DFT results

tetragonal Ga2AsP(001) [zincblende (100)] with a tetragonal Pr2O2Te(102) overlayer, lattice match 2 / r2SCAN+rVV10 with HSE06 band edges (remark: 4f levels left out) / valence band offset E_v(Pr2O2Te) − E_v(Ga2AsP) -0.192 eV / conduction band offset E_c(Pr2O2Te) − E_c(Ga2AsP) 0.295 eV
P21/c Co2Al9(001) on I-42m Cu2CdSnTe4(001) / r2SCAN+rVV10 (remark: this method failed a lab check: work of separation) / work of separation per unit area 1.26 J m-2
P-3m1 PtTe2(0001) on Fd-3m YRh2(111) / r2SCAN+rVV10 / work of separation per unit area 1.86 J m-2 / minimum distance across the interface d_min 2.44 angstrom / CPD 1.09 eV
cubic K2PtCl6(100) on tetragonal Zr3GeO8(001) / r2SCAN+rVV10 / work of separation per unit area 0.256 J m-2 / minimum distance across the interface d_min 2.82 angstrom / interface dipole potential step ΔV -1.12 eV
Cmcm TaB(111) on C2/c Y2MoO6(100) / r2SCAN+rVV10 / minimum distance across the interface d_min 1.51 angstrom / interface dipole potential step ΔV 0.351 eV
Zr(0001) on HfC(110) (rock salt structure) / r2SCAN+rVV10 / interface separation energy 4.97 J m-2 / work of adhesion W_ad (at most 2γ_metal) 3.90 J m-2 / contact angle (CA) 0 ° / metal–substrate distance 2.02 angstrom
Y7Rh3 (P6_3mc) / r²SCAN / magnetization M 0.03 Bohr magnetons per atom
Zn(10-10) contact to 1L-InSe / r2SCAN+rVV10 with HSE06 band edges (remark: this method failed a lab check: a barrier's change between two contacts, against spectra) / Schottky barrier to the conduction band 0.213 eV / Schottky barrier to the valence band 2.20 eV